formula, space group, case, method, result
Be3HgS2Se2, R3m, "(11-20) surface, 9.1 Å film", DFT-PBEsol, mean distance to the nearest neighbour 2.169 Å; distance between the film's outermost nuclei 8.896 Å; shortest distance between two atoms 2.012 Å
tantalum vanadium carbide (Ta2VC3), Immm, "(001) facet, slab thickness = 9.2 Å", DFT-PBEsol, mean distance to the nearest neighbour 2.115 Å; distance between the film's outermost nuclei 7.670 Å; shortest distance between two atoms 2.064 Å
ThCr2Si2-type Rh2BaAs2(101) surface, -, slab thickness = 3.8 Å, DFT-r2SCAN, mean distance to the nearest neighbour 2.557 Å; distance between the film's outermost nuclei 2.573 Å; shortest distance between two atoms 2.361 Å
Sb4Se3Te3, Pm, "nanosheet, layer number N = 1", PBE+D3(BJ), mean distance to the nearest neighbour 2.758 Å; height between the outermost atoms 11.99 Å; lattice constant a 4.108 Å; lattice constant b 11.47 Å
hafnium zirconium nitride (HfZrN2), C2/m, "(010) facet, slab thickness = 6.4 Å", DFT-PBE, mean distance to the nearest neighbour 2.146 Å; distance between the film's outermost nuclei 4.671 Å; shortest distance between two atoms 2.070 Å
Fe3Ni2, R-3m, "(10-11) surface, 9.9 Å film", DFT-PBEsol, mean distance to the nearest neighbour 2.363 Å; distance between the film's outermost nuclei 8.903 Å; shortest distance between two atoms 2.275 Å
FePtNi2 intermetallic, P-6m2, "(11-20) facet, slab thickness = 3.9 Å", DFT-PBE, mean distance to the nearest neighbour 2.415 Å; distance between the film's outermost nuclei 2.710 Å; shortest distance between two atoms 2.311 Å
3C-AlN(110) surface, -, slab thickness = 10.9 Å, DFT-PBE, mean distance to the nearest neighbour 1.866 Å; distance between the film's outermost nuclei 9.324 Å; shortest distance between two atoms 1.796 Å
magnesium cadmium zinc oxide (MgCdZnO3), P2_1/m, "(100) facet, slab thickness = 11.0 Å", DFT-r2SCAN, mean distance to the nearest neighbour 2.087 Å; distance between the film's outermost nuclei 10.03 Å; shortest distance between two atoms 1.910 Å
NiPt intermetallic, R-3m, "(10-10) facet, slab thickness = 6.2 Å", DFT-PBEsol, mean distance to the nearest neighbour 2.501 Å; distance between the film's outermost nuclei 5.216 Å; shortest distance between two atoms 2.422 Å
zirconium titanium nitride (ZrTi4N5), I4/m, "(001) facet, slab thickness = 6.4 Å", DFT-PBEsol, mean distance to the nearest neighbour 2.049 Å; distance between the film's outermost nuclei 4.506 Å; shortest distance between two atoms 1.988 Å
yttrium scandium indium nitride (YSc3InN5), Imm2, "(010) facet, slab thickness = 9.2 Å", DFT-PBEsol, mean distance to the nearest neighbour 2.227 Å; distance between the film's outermost nuclei 7.118 Å; shortest distance between two atoms 2.162 Å
rhodium nickel arsenide (RhNiAs), P4/nmm, "(100) facet, slab thickness = 3.6 Å", DFT-PBEsol, mean distance to the nearest neighbour 2.389 Å; distance between the film's outermost nuclei 2.068 Å; shortest distance between two atoms 2.377 Å
α-SnO, P4/nmm, "nanosheet, 4L", PBE+D3(BJ), mean distance to the nearest neighbour 2.245 Å; height between the outermost atoms 16.72 Å; mean spacing of the layers 4.790 Å
MgSiO3(001) surface, C2/m, slab thickness = 11.1 Å, DFT-PBE, mean distance to the nearest neighbour 1.703 Å; distance between the film's outermost nuclei 10.00 Å; shortest distance between two atoms 1.594 Å
In3PAsSb(010) surface, Cm, slab thickness = 8.9 Å, DFT-r2SCAN, mean distance to the nearest neighbour 2.602 Å; distance between the film's outermost nuclei 7.503 Å; shortest distance between two atoms 2.521 Å
Ni3Al4 intermetallic, C2/m, "(001) facet, slab thickness = 4.5 Å", DFT-PBEsol, mean distance to the nearest neighbour 2.377 Å; distance between the film's outermost nuclei 2.847 Å; shortest distance between two atoms 2.370 Å
NiPtGeSi(010) surface, Pmc2_1, slab thickness = 11.9 Å, DFT-PBE, mean distance to the nearest neighbour 2.371 Å; distance between the film's outermost nuclei 10.62 Å; shortest distance between two atoms 2.323 Å
1T-PtSSe, -, "nanosheet, 2L", PBE+D3(BJ), mean distance to the nearest neighbour 2.448 Å; height between the outermost atoms 7.415 Å; mean spacing of the layers 4.862 Å
ZnAlGaP2I2, -, sheet, DFT-PBE, mean distance to the nearest neighbour 2.408 Å; height between the outermost atoms 3.334 Å; lattice constant a 5.636 Å; lattice constant b 5.765 Å; mean distance from Al to its 2 nearest neighbours 2.363 Å; mean distance from Ga to its 2 nearest neighbours 2.343 Å
rock-salt InTe(110) surface, -, slab thickness = 17.4 Å, DFT-PBEsol, mean distance to the nearest neighbour 3.017 Å; distance between the film's outermost nuclei 15.43 Å; shortest distance between two atoms 2.969 Å
CoPtSi2, -, "(010) film, about 12 Å thick (on the ordered crystal's own axes), with Pd for the outermost Pt", DFT-PBEsol, mean distance to the nearest neighbour 2.286 Å; height between the outermost atoms 10.60 Å; distance from a replaced site to the nearest atom of the rest of the film 2.351 Å
anti-NiAs-type NbN(10-10) surface, -, slab thickness = 5.2 Å, DFT-PBE, mean distance to the nearest neighbour 2.131 Å; distance between the film's outermost nuclei 3.779 Å; shortest distance between two atoms 2.115 Å
CoPd, R-3m, "(10-10) surface, 3.8 Å film", DFT-PBEsol, mean distance to the nearest neighbour 2.448 Å; distance between the film's outermost nuclei 2.831 Å; shortest distance between two atoms 2.304 Å
Ga2TeSe, R3m, "nanosheet, 2L", PBE+D3(BJ), mean distance to the nearest neighbour 2.512 Å; height between the outermost atoms 13.01 Å; mean spacing of the layers 8.119 Å
BiAsO4, I41/a, "(001) surface, 5.9 Å film", DFT-PBE, mean distance to the nearest neighbour 1.847 Å; distance between the film's outermost nuclei 4.731 Å; shortest distance between two atoms 1.707 Å
B2 CdSm(110) surface, -, slab thickness = 5.4 Å, DFT-PBEsol, mean distance to the nearest neighbour 3.190 Å; distance between the film's outermost nuclei 2.759 Å; shortest distance between two atoms 3.190 Å
W2S3Se, Cm, "nanosheet, layer number N = 1", rev-vdW-DF2, mean distance to the nearest neighbour 2.434 Å; height between the outermost atoms 3.310 Å; lattice constant a 3.201 Å; lattice constant b 5.539 Å
cinnabar-type CdTe(10-10) surface, -, slab thickness = 13.3 Å, DFT-PBE, mean distance to the nearest neighbour 2.773 Å; distance between the film's outermost nuclei 14.03 Å; shortest distance between two atoms 2.754 Å
hexagonal TiZnO3(0001) surface, -, slab thickness = 13.8 Å, DFT-r2SCAN, mean distance to the nearest neighbour 1.891 Å; distance between the film's outermost nuclei 11.93 Å; shortest distance between two atoms 1.852 Å
aluminum antimonide (AlSb), -, "(110) facet, slab thickness = 4.4 Å", DFT-PBE, mean distance to the nearest neighbour 2.636 Å; distance between the film's outermost nuclei 2.759 Å; shortest distance between two atoms 2.636 Å
titanium molybdenum carbide (TiMoC2), R-3m, "(11-20) facet, slab thickness = 7.6 Å", DFT-r2SCAN, mean distance to the nearest neighbour 2.086 Å; distance between the film's outermost nuclei 6.177 Å; shortest distance between two atoms 2.007 Å